rev-vdW-DF2 run on net process consuming one WF6(g) and 3/2 (CH3)3CNH2(g) and producing 9/8 CH3C(CH2)CH3(g), 3/2 HCN(g) and 6 HF(g) per atom of solid W deposited (remark: this method missed its lab check, putting depositions too far uphill) finished: ΔEel for the reaction = 7.38 eV, ΔrG at 200 °C, pi = 1 bar for every gas = 2.59 eV, ΔrG at 300 °C, pi = 1 bar for every gas = 1.69 eV, ΔrG at 400 °C, pi = 1 bar for every gas = 0.78 eV
RPBE//rev-vdW-DF2 run on the reaction Ni(CH2CHCH2)Cp(g) + 21 O3(g) → Ni(s) + 8 CO2(g) + 21 O2(g) + 5 H2O(g) (remark: this method missed its lab check, putting depositions too far uphill) finished: ΔEel for the reaction = -75.14 eV, ΔrG at 200 °C, pi = 1 bar for every gas = -82.89 eV, ΔrG at 300 °C, pi = 1 bar for every gas = -84.60 eV, ΔrG at 400 °C, pi = 1 bar for every gas = -86.26 eV
rev-vdW-DF2 run on reaction Mo5Si3(s) + MoCl4(g) → 2 Mo3Si(s) + SiCl4(g) (remark: this method missed its lab check, putting depositions too far uphill) finished: ΔEel for the reaction = -1.92 eV, ΔrG at 200 °C, pi = 1 bar for every gas = -1.68 eV, ΔrG at 300 °C, pi = 1 bar for every gas = -1.63 eV, ΔrG at 400 °C, pi = 1 bar for every gas = -1.58 eV
RPBE//rev-vdW-DF2 run on the reaction 2 Ni(iPr-dad)2(g) + 1/2 Si2Cl6(g) → Ni2Si(s) + 4 CH3CN(g) + 6 C2H4(g) + 4 C2H2(g) + 4 HCN(g) + 13/2 H2(g) + 3 HCl(g), iPr-dad: 1,4-diisopropyl-1,4-diazabutadiene (remark: this method missed its lab check, putting depositions too far uphill) finished: ΔEel for the reaction = 20.91 eV, ΔrG at 200 °C, pi = 1 bar for every gas = -1.08 eV, ΔrG at 300 °C, pi = 1 bar for every gas = -4.98 eV, ΔrG at 400 °C, pi = 1 bar for every gas = -8.88 eV
r2SCAN+rVV10//rev-vdW-DF2 run on reaction Ru(Me-amd)2(CO)2(g) + 17/2 O2(g) → Ru(s) + 6 CO2(g) + 4 HCN(g) + 7 H2O(g), Me-amd: N,N'-dimethylacetamidinate (remark: this method missed its lab check, putting depositions too far uphill) finished: ΔEel for the reaction = -28.86 eV, ΔrG at 200 °C, pi = 1 bar for every gas = -34.13 eV, ΔrG at 300 °C, pi = 1 bar for every gas = -35.17 eV, ΔrG at 400 °C, pi = 1 bar for every gas = -36.20 eV
optB88-vdW//rev-vdW-DF2 run on the reaction 3 Ni(s) + O3(g) → 3 NiO(s) (remark: not checked against measurements) finished: ΔEel for the reaction = -6.46 eV, ΔrG at 200 °C, pi = 1 bar for every gas = -5.53 eV, ΔrG at 300 °C, pi = 1 bar for every gas = -5.34 eV, ΔrG at 400 °C, pi = 1 bar for every gas = -5.16 eV
optB88-vdW//rev-vdW-DF2 run on the reaction HfI4(g) + SiCl4(g) + 4 H2(g) → HfSi(s) + 4 HCl(g) + 4 HI(g) (remark: this method missed its lab check, putting depositions too far uphill) finished: ΔEel for the reaction = 6.84 eV, ΔrG at 200 °C, pi = 1 bar for every gas = 5.27 eV, ΔrG at 300 °C, pi = 1 bar for every gas = 4.97 eV, ΔrG at 400 °C, pi = 1 bar for every gas = 4.66 eV
rev-vdW-DF2 run on reaction 1/2 [Cu(Me-amd)]2(g) + 7/6 [AlI3]2(g) + 7/2 H2(g) → CuAl2(s) + 1/3 AlH2(Me-amd)(g) + 2/3 CH3CHNCH3(g) + 2/3 HCN(g) + 7 HI(g), Me-amd: N,N'-dimethylacetamidinate (remark: this method missed its lab check, putting depositions too far uphill) finished: ΔEel for the reaction = 7.59 eV, ΔrG at 200 °C, pi = 1 bar for every gas = 4.48 eV, ΔrG at 300 °C, pi = 1 bar for every gas = 3.92 eV, ΔrG at 400 °C, pi = 1 bar for every gas = 3.37 eV
optB88-vdW//rev-vdW-DF2 run on reaction 5 TiCpCl3(g) + 63/2 SiH2I2(g) → Ti5Si3(s) + 5 CpH(g) + 21 SiHI3(g) + 15/2 SiCl2(g) + 37/2 H2(g) (remark: this method missed its lab check, putting depositions too far uphill) finished: ΔEel for the reaction = 16.86 eV, ΔrG at 200 °C, pi = 1 bar for every gas = 7.72 eV, ΔrG at 300 °C, pi = 1 bar for every gas = 6.00 eV, ΔrG at 400 °C, pi = 1 bar for every gas = 4.24 eV
optB88-vdW//rev-vdW-DF2 run on the reaction 2 Hf(N(CH3)2)4(g) + SiHCl3(g) → Hf2Si(s) + 8 CH3NCH2(g) + 3 H2(g) + 3 HCl(g) (remark: this method missed its lab check, putting depositions too far uphill) finished: ΔEel for the reaction = 13.94 eV, ΔrG at 200 °C, pi = 1 bar for every gas = 5.26 eV, ΔrG at 300 °C, pi = 1 bar for every gas = 3.73 eV, ΔrG at 400 °C, pi = 1 bar for every gas = 2.20 eV
RPBE//rev-vdW-DF2 run on reaction Pt(MeCp)(CH3)3(g) + 13 O2(g) → Pt(s) + 9 CO2(g) + 8 H2O(g) (remark: this method missed its lab check, putting depositions too far uphill) finished: ΔEel for the reaction = -53.95 eV, ΔrG at 200 °C, pi = 1 bar for every gas = -55.12 eV, ΔrG at 300 °C, pi = 1 bar for every gas = -55.43 eV, ΔrG at 400 °C, pi = 1 bar for every gas = -55.75 eV
rev-vdW-DF2 run on the reaction Mo(C6H6)2(g) + Si2Cl6(g) + 3 H2(g) → MoSi2(s) + 2 C6H6(g) + 6 HCl(g) (remark: this method missed its lab check, putting depositions too far uphill) finished: ΔEel for the reaction = 1.46 eV, ΔrG at 200 °C, pi = 1 bar for every gas = -0.71 eV, ΔrG at 300 °C, pi = 1 bar for every gas = -1.16 eV, ΔrG at 400 °C, pi = 1 bar for every gas = -1.60 eV
r2SCAN+rVV10//rev-vdW-DF2 run on reaction Ir(hfac)(CO)2(g) + 5/3 O3(g) → Ir(s) + 5/2 CF2O(g) + 2 CO2(g) + 5/2 CO(g) + HF(g), hfac: hexafluoroacetylacetonate (remark: this method missed its lab check, putting depositions too far uphill) finished: ΔEel for the reaction = -11.12 eV, ΔrG at 200 °C, pi = 1 bar for every gas = -15.28 eV, ΔrG at 300 °C, pi = 1 bar for every gas = -16.10 eV, ΔrG at 400 °C, pi = 1 bar for every gas = -16.91 eV
r2SCAN+rVV10//rev-vdW-DF2 run on 2 AlH(CH3)2(g) + RuO4(g) → RuAl2(s) + 4 CO(g) + 7 H2(g) (remark: this method missed its lab check, putting depositions too far uphill) finished: ΔEel for the reaction = -1.09 eV, ΔrG at 200 °C, pi = 1 bar for every gas = -6.56 eV, ΔrG at 300 °C, pi = 1 bar for every gas = -7.48 eV, ΔrG at 400 °C, pi = 1 bar for every gas = -8.40 eV
optB88-vdW//rev-vdW-DF2 run on the reaction TiF4(g) + 2 Si2Cl6(g) + 6 H2(g) → TiSi2(s) + 2 SiF2(g) + 12 HCl(g) (remark: this method missed its lab check, putting depositions too far uphill) finished: ΔEel for the reaction = 11.73 eV, ΔrG at 200 °C, pi = 1 bar for every gas = 7.85 eV, ΔrG at 300 °C, pi = 1 bar for every gas = 7.07 eV, ΔrG at 400 °C, pi = 1 bar for every gas = 6.30 eV
r2SCAN+rVV10//rev-vdW-DF2 run on the reaction CoCp2(g) + 10/3 SiH2Cl2(g) → CoSi2(s) + 2/3 CpH(g) + 4/3 SiHCl3(g) + 10/3 C2H2(g) + H2(g) + 8/3 HCl(g) (remark: this method missed its lab check, putting depositions too far uphill) finished: ΔEel for the reaction = 7.61 eV, ΔrG at 200 °C, pi = 1 bar for every gas = 4.18 eV, ΔrG at 300 °C, pi = 1 bar for every gas = 3.53 eV, ΔrG at 400 °C, pi = 1 bar for every gas = 2.87 eV